{"compound": "α-quartz silicon dioxide", "space_group": "P3221, trigonal", "system": "complex formed by interstitial H and a substitutional Zr impurity at the Si site, charge 0, spin 1/2, about C1 symmetry, nucleus: O with 1 H at 0.98 Å, 1 Si at 1.67 Å and 1 Zr at 2.19 Å, 2.19 Å from the atom with the most spin", "method": "DD-PBE0 on HSE06 geometries", "remark": "this charge is never the stable one", "Fermi contact hyperfine coupling a_iso of ¹⁷O [MHz]": -72.6, "¹⁷O dipolar hyperfine coupling T (A∥ = a_iso + 2T) [MHz]": -2.01, "nuclear quadrupole coupling constant of ¹⁷O [MHz]": -7.04, "Voronoi spin population of the atom [electrons]": 0.068}